First-principles data

Calculations on a Si dangling bond (backed by two Si and one Ge, a centre of the Pb family) near the interface of SiO2/Si0.75Ge0.25(001) strained to Si (0.9 Å into the Si0.75Ge0.25 from interface 1, total charge 0, reaction: Si-H + H2O → Si-OH + H2) with RPBE (remark: one path at one site in one model; an end point may not be fully relaxed; the reactants have a lower arrangement; not checked against measurements) yield an initial-state energy relative to the isolated neutral passivated site and gas-phase H2O of 0.67 eV.